Computed values

| compound | symmetry | system | theory | remark | work function Φ [eV] |
|---|---|---|---|---|---|
| Au₂Ag₃ | Immm, no. 71 | (0 1 0) face, film 6.1 angstroms in thickness | PBEsol | - | 4.71 |
| HfTiB₄ | I4̄m2, no. 119 | (1 0 0) face, film 4.8 angstroms in thickness | SCAN | - | 4.83 |
| VFeSb | P6₃/mmc, no. 194 | (112̄0) face, film 8.7 angstroms in thickness | BEEF-vdW | doubtful | 4.61 |
| Sr₂Ni₃ | Cmce, no. 64 | (1 1 0) face, film 4.5 angstroms in thickness | LDA | doubtful | 0.86 |
| RhPdBi4 | P4/mmm | (101) surface, 15.4 Å film | r2SCAN | - | 4.22 |
| MgIn₂Ga₂ | P4/mbm, no. 127 | (1 0 0) face, film 7.2 angstroms in thickness | r2SCAN | - | 4.08 |
| WPd₂Ag | P4/mmm, no. 123 | (1 1 0) face, film 3.9 angstroms in thickness | PBEsol | - | 4.82 |
| TaWCN | P-6m2 | (11-20) surface, 5.8 Å film | r2SCAN | - | 4.60 |